Simulation summary

Crystal & Symmetry & Case & Method & Remark & Magnetization M [μB/atom] \\
\hline
rhombohedral BrClNi & R3m & two-dimensional (2D) nanosheet, layer count 1 & PBE+D2 & - & 0.7 \\
rhombohedral MnO$_3$Zr & R3c & - & LDA+U & not the ground state & 1.0 \\